Cu3BiO4 in Pm-3n, Cl substituting for O, 1 in 16 | SOGGA11 (remark: doubtful: it includes the strain energy of another functional's geometry) | substitution energy E_sub: 1.6 eV
(110) ordered CoNiGe0.5Si1.5 surface in Fmm2, 8.8 Å film | LDA (remark: doubtful: it includes the strain energy of another functional's geometry) | surface energy: 1.5 J m-2
U2N3 in P-3m1 | HSE03 | max. atomic spin moment ms: 1.245 Bohr magnetons
FrK2NbO4 in I-42m | GGA-PBEsol | static k value: 11